Calculated properties

Crystal	Symmetry	Functional	Unit cell dimension a [angstrom]	Length of lattice vector b [angstrom]	Unit cell dimension c [angstrom]	D_calc [g/cc]	avg. NN distance rNN [angstrom]
orthorhombic intermetallic MgLaY	Cmcm	r2SCAN	5.453	12.64	5.454	4.453	3.339